Simulation summary

- amorphous In-Ga-Zn-O (In:Ga:Zn = 1:4:1), O atom (bonded to 1 In, 1 Ga and 1 Zn; 2.84 Å from the defect) at an O vacancy holding one H (charge +1; as H on metal; the missing O was bonded to 3 Ga and 1 Zn; nearest metals Ga at 1.8 Å, Ga at 2.0 Å, Ga at 2.4 Å, Zn at 2.6 Å and Ga at 3.6 Å): LAK on r2SCAN geometries (remark: such values missed their lab check; a learned potential made the glass) quadrupole coupling C_Q of ¹⁷O 4.82 MHz
- amorphous In-Ga-Zn-O (In:Ga:Zn = 3:2:1), O atom (bonded to 1 In and 2 Ga; 2.65 Å from the defect) at interstitial H (charge +1; as a hydroxyl; nearest metals Ga at 2.2 Å, Ga at 2.4 Å, Zn at 2.5 Å, In at 3.0 Å and In at 3.0 Å): r²SCAN (remark: such values missed their lab check; a learned potential made the glass) quadrupole coupling C_Q of ¹⁷O 6.28 MHz, field-gradient asymmetry η 0.21
- gaseous MgH(iPr), name: hydrido(isopropyl)magnesium: G0W0@ωB97X-D3(BJ)//ωB97X-D3(BJ) binding energy of occupied level 1 (counted from the highest, with levels of like energy grouped) 8.4 eV
- In-Zn-O in the amorphous phase (In:Zn at. ratio 2:1), Zn atom (bonded to 4 O; to 5 O without the defect; 3.70 Å from the defect) at an O vacancy holding two H (charge +2; as one H on metal and a hydroxyl; the missing O was bonded to 4 In; nearest metals In at 2.1 Å, In at 2.3 Å, In at 2.3 Å, In at 2.7 Å and Zn at 3.7 Å): HSE06 on r2SCAN geometries (remark: such values missed their lab check; a learned potential made the glass) quadrupole coupling C_Q of ⁶⁷Zn 33.6 MHz
- the reaction cyclo[CCCH2CH2CHCHCH2CH2]* + O* → cyclo[CCCH2CH2CCHCH2CH2]* + OH* on Ir(100): optB88-vdW//rev-vdW-DF2 (remark: not checked against measurements) reaction energy (each species adsorbed separately) -0.46 eV
- Al₂O₃ (amorphous, bare surface), surface O atom (bonded to 2 Al, and to Al of the adsorbate; 0.2 Å above the adsorbate-free surface's top heavy atom) beside intact adsorbed AlCl3, coverage 0.90 per nm²: r2SCAN ΔSCF on r2SCAN+rVV10 geometries (remark: its lab check passed, but had no case like this; one small patch, and a learned potential made the glass; partly dissociated, with a bond stretched by over 18%; a bond of the surface opens) core-level O 1s binding energy (from the vacuum level of the adsorbate-free surface, calibrated to one measured line) 537.22 eV, core-level O 1s binding-energy shift (relative to the substrate's own line) 0.35 eV, initial-state part of the O 1s shift (relative to the substrate's own line) 0.23 eV, final-state (screening) part of the O 1s shift (relative to the substrate's own line) 0.12 eV
- perovskite SrZrO3 with 1 Mg for Zr and 2 Nb for Zr in 8 formula units, lowest arrangement found, stress-free, space group P-1, pseudocubic axes a ≤ b ≤ c: GGA-PBEsol (remark: the same calculation in r2SCAN+rVV10 missed its lab check) soft-mode frequency along a 88 cm-1, soft-mode frequency along b 80 cm-1, soft-mode frequency along c 94 cm-1, soft-mode share of the ionic permittivity along a 0.15, soft-mode share of the ionic permittivity along b 0.16, soft-mode share of the ionic permittivity along c 0.13
- silicon vacancy near the interface of SiO₂ with the (001) surface of relaxed Si₀.₅Ge₀.₅, 0.8 Å into the Si0.5Ge0.5 from interface 2, at a site bonded to 1 Ge + 2 O + 1 Si: TASK (remark: one site in one model; one charge is only metastable; includes a wider rearrangement of the stack; the same calculation in HSE06 missed its lab check) transition level above valence band of Si0.5Ge0.5 (+2/+1) -0.47 eV, transition level above valence band of Si0.5Ge0.5 (+1/0) -0.31 eV
- hydroxylated w-ZnO(0001) with a bridging OH coverage of 5.6 nm⁻², N atom (bonded to H and 2 C, and to Zn of the surface; donating an H bond to O) of intact adsorbed HNMe2, coverage 0.92 per nm²: r2SCAN+rVV10 (remark: the slab has an unscreened polarization field; a bond of the surface opens) bond length N-H 1.04 Å, bond length N-C 1.46 Å, bond length N-Zn (to the surface) 2.11 Å, hydrogen-bond length from H to its acceptor (donated to O) 1.74 Å, height above the adsorbate-free surface's top heavy atom 0.8 Å
- cobalt at a Σ7 (321)[1̄11] symmetrical tilt grain boundary in face-centered cubic copper, substituting for Cu, 1.05 solute atoms per nm²: PBEsol + Landauer transport (remark: the same calculation in r2SCAN missed its lab check on pure metals' clean boundaries; the solute hardly binds there; the solute's site lies off the boundary plane; the functionals differ widely on the added resistance; what a magnetic solute adds depends strongly on the functional; may not be converged) specific resistance added to the clean boundary's 0.102 fΩ m², specific resistance 0.258 fΩ m², mean electron reflection probability 22.8 %, Landauer conductance per area 0.8845 ×10¹⁵ S/m²
- bare AlN(10-10), etch step *Al + *NH2 + HCl(g) → *Al-Cl + NH3(g) (HCl turning NH2 into NH3; once the site has reacted with 2 HCl), 0.93 nm² cell: r2SCAN+rVV10 zero-point correction to the reaction energy (from the separated reactants to the separated products) 0.04 eV
- amorphous In-Ga-Zn-O (In:Ga:Zn = 2:1:2), O atom (bonded to 3 In and 1 Zn; 3.92 Å from the defect) at an O vacancy (charge 0; the missing O was bonded to 2 Ga and 1 Zn; nearest metals Ga at 1.3 Å, Zn at 1.9 Å, Ga at 2.7 Å, Zn at 2.8 Å and In at 3.4 Å): r²SCAN (remark: not checked against measurements; a learned potential made the glass; includes a lasting rearrangement of the glass; with the core hole its sign may differ) initial-state O 1s binding-energy shift (relative to its element's mean in the defect-free film) -0.21 eV, initial-state O 1s binding-energy shift (relative to the same atom without the defect) 0.00 eV
- hexagonal lanthanum(III) oxide, Al–Al complex (Al(La)–Al(La)), charge +1, spin 1/2, about C1 symmetry, nucleus: Al with 4 O at 1.77 to 1.86 Å and 1 Al at 2.65 Å, part of the defect, 5.96 Å from the atom with the most spin: r2SCAN on HSE06 geometries quadrupole coupling eQVzz/h of ²⁷Al 11.6 MHz, net spin on the atom (in its Voronoi cell) 0.000 electrons
- second intermediate in the aqueous cleavage of the Si-H bond of Si(OSiH3)(SiH3)2-H (a cluster model of silicon's native oxide) by water (helped by H3PO4), 3 further explicit waters, etchant at 1 mol/L, associative path; at this point: adduct: ωB97M-V/SMD//B3LYP-D4 Si-H Wiberg bond order (bond to the leaving group) 0.74, intrinsic atomic orbital charge on the central Si 0.76 e, intrinsic atomic orbital charge on the leaving H -0.28 e
- hafnium diboride (HfB₂) [P6/mmm, #191], Ag diffusing by the vacancy mechanism, on Hf's site, paired with a vacancy of Hf: PBEsol on r2SCAN geometries (remark: not checked against measurements; may not be converged with the cell's size) solute-vacancy binding energy (positive if they attract) -0.04 eV
- hydroxylated monoclinic HfO2(-111), with 2.3 terminal OH and 2.3 bridging OH per nm², after adding 6.1 HF per nm², one impact of a neutral 25 eV Ar atom, incident along the normal, aimed at a point 0.1 Å from the highest Hf atom, on a line that passes 1.56 Å from H 0.9 Å above the top and 1.62 Å from H 0.8 Å above the top, slab at 0 K, at the moment of the greatest force on the projectile: r²SCAN (remark: not checked against measurements; one trajectory, not a mean) potential energy (relative to the slab at rest and the projectile far away) 9.25 eV
- ruthenium monoaluminide (RuAl) [Pm3̄m, #221], vacancies created by randomly removing Al atoms, 6.1 per 100 lattice sites, or 12% of the Al sites, begun with parallel moments: GGA-PBEsol (remark: relaxed without spin) mean size of an atom's magnetic moment 0.00 μB, largest size of an atom's magnetic moment 0.00 μB
- gaseous Zn2Br4, the dimer of ZnBr2, from the crystal with space group I41/acd, 16 formula units per primitive cell: rev-vdW-DF2 dipole moment 0.00 D, lowest harmonic wavenumber 14 cm-1
- gaseous SH, name: sulfanyl radical: G0W0@ωB97X-D3(BJ)//ωB97X-D3(BJ) (remark: not checked against measurements) binding energy of occupied level 7 (counted from the highest, with levels of like energy grouped) 23.2 eV
- titanium (Ti) [P6₃/mmc, #194], crystal surface cut parallel to the (1 1 2̄ 11) plane, unreconstructed, vicinal to (0001): GGA-PBEsol (remark: not checked against measurements) surface energy 2.27 J/m²
- amorphous SiOCN (hydrogen content 11 at.%, cell composition Si₄₀O₄₀N₁₈C₁₀H₁₄), reaction Si-N + H2S → Si-SH + H-N of one molecule with one Si-N bond, at one 1.75 Å bond picked for a low product, with the attacked Si bonded to 2 O and 2 N, and the leaving N to 3 Si at angles of 125° and 126° to the bond: transition-state theory on r2SCAN+rVV10 (remark: not checked against measurements; the glass is a bond-switching model; may be several orders of magnitude too high; no tunnelling or back reaction) log10 of the rate constant in s⁻¹ (once the molecule is beside the bond, 25 °C) -16.3, log10 of the rate per bond in s⁻¹ (in equilibrium with the gas at 1 bar, 25 °C) -16.4
- hydroxylated α-cristobalite SiO₂(101) (single silanols, 4.9 OH/nm²), band of the scissor of NH2 bonded to Hf (one mode per cell) at the reacting site after the step O-HfBr3* + NH3 → O-HfBr2(NH2)* + HBr (earlier: HfBr4 binds at O-H and loses Br as HBr), 1.6 nm² cell: GGA-PBEsol (remark: not checked against measurements; another conformer than in r2SCAN+rVV10; the product may have lower forms) infrared intensity (per cell, field normal to the surface) 7.6 km/mol
- pristine TiN(100), Ga atom (in ClGa; bonded to Cl) of reacted GaCl3 (split into ClGa (on Ti) and 2 × Cl (on Ti)), coverage 0.86 per nm²: PBEsol ΔSCF on r2SCAN+rVV10 geometries (remark: its lab check passed, but had no case like this; its calibration, in a metal, may not carry over; other products may be lower) core-level Ga 2p3/2 binding energy (from the Fermi level, calibrated to one measured line) 1117.71 eV
- clean Ru(101̄0) surface after uptake of 6.5 Br atoms/nm², removal of one surface atom as Ru(g), 0.92 nm² cell: r2SCAN+rVV10 (remark: not checked against measurements; an upper bound; its electronic state is in doubt; r2SCAN+rVV10's magnetism here may be an artefact) removal energy (at the easiest site found, with any ligands taken from the surface) 7.24 eV